formula	space group	system	method	remark	result
4H-NbSe2	#187	Zn_Nb (site 1 of 3), Zn doping level: 6.25%	r2SCAN+D3(BJ)	doubtful: the cells may differ in a second way, such as a distortion that only some of them made, so their differences needn't come from the stated change	DOS within ~0.4 eV of EF 0.621 states/eV per atom
YRhAuAg	#47	neutral v_Rh, supercell size: 32 atoms	DFT-PBEsol	-	DOS within ~0.4 eV of EF 0.318 states/eV per atom
Al6C3N2	R-3m	P substituting for C (4-fold site), 1 in 12	PBEsol+D3(BJ)	doubtful	total magnetic moment per cell 0.003 Bohr magnetons; maximum atom-resolved spin moment 0.000 Bohr magnetons
LaZnAl(100) surface	#62	11.5 Å thick film	DFT-r2SCAN	-	E_surf 1.3 J/m^2
Ba3Pd7In2(100) surface	#12	14.0 Å thick film	PET-MAD-S 1.6 (machine-learned potential)	-	E_surf 0.9 J/m^2
Ca2SiS4	#70	Y_Ca, sublattice concentration 1/8	DFT-r2SCAN	-	substitution energy 1.1 eV
Hf2VN3	#164	neutral Hf_V, supercell size: 24 atoms	DFT-r2SCAN	doubtful	mean outward relaxation of the nearest neighbours around the defect 0.019 Å; maximum displacement of a host atom from its unrelaxed position 0.068 Å
CrAsTe(100) surface	#29	9.4 Å thick film	DFT (LDA)	-	maximum atom-resolved spin moment 3.507 Bohr magnetons